Si<sub>0.69</sub>P<sub>0.16</sub>B<sub>0.15</sub>O<sub>2.005</sub> glass by r2SCAN+rVV10 (remark: a learned potential made the glass) -> mass density 2.191 g cm⁻³, modulus of elasticity in tension 56.1 GPa, average cation CN 3.87, average bond distance 1.579 angstrom, E<sub>form</sub> -2.78 eV per atom
Al<sub>0.48</sub>Y<sub>0.31</sub>Si<sub>0.21</sub>O<sub>1.605</sub> glass by r2SCAN+rVV10 (remark: a learned potential made the glass) -> mass density 3.652 g cm⁻³, modulus of elasticity in tension 102 GPa, average cation CN 4.93, average bond distance 1.973 angstrom, E<sub>form</sub> -3.37 eV per atom
amorphous Sb31Ge25Ag9Te35 by r2SCAN+rVV10 (remark: a learned potential made the glass) -> mass density 6.025 g cm⁻³, modulus of elasticity in tension 32.6 GPa, ⟨CN⟩ 3.42, average bond distance 2.781 angstrom, E<sub>form</sub> 0.0800 eV per atom
Al<sub>0.5</sub>La<sub>0.4</sub>Si<sub>0.1</sub>O<sub>1.55</sub> glass by a learned potential -> mass density 4.413 g cm⁻³, number density of atoms 70.12 atoms/nm³, average cation coordination 5.295
Ge<sub>0.28</sub>Te<sub>0.45</sub>Se<sub>0.1</sub>S<sub>0.17</sub> glass by r2SCAN+rVV10 (remark: a learned potential made the glass) -> mass density 4.694 g cm⁻³, modulus of elasticity in tension 20.1 GPa, ⟨CN⟩ 2.59, average bond distance 2.521 angstrom, E<sub>form</sub> -0.0661 eV per atom
amorphous Sb5Te87S8 by r2SCAN+rVV10 (remark: a learned potential made the glass) -> mass density 5.608 g cm⁻³, modulus of elasticity in tension 19.8 GPa, ⟨CN⟩ 2.35, average bond distance 2.824 angstrom, E<sub>form</sub> 0.101 eV per atom
HfZrO<sub>x</sub> glass (Hf:Zr = 86:14) by r2SCAN+rVV10 (remark: a learned potential made the glass) -> mass density 9.001 g cm⁻³, modulus of elasticity in tension 152 GPa, average cation CN 6.50, average bond distance 2.110 angstrom, E<sub>form</sub> -3.73 eV per atom
Al<sub>0.43</sub>Ti<sub>0.36</sub>Hf<sub>0.21</sub>O<sub>1.785</sub> glass by r2SCAN+rVV10 (remark: a learned potential made the glass) -> mass density 5.145 g cm⁻³, modulus of elasticity in tension 153 GPa, average cation CN 5.50, average bond distance 1.943 angstrom, E<sub>form</sub> -3.37 eV per atom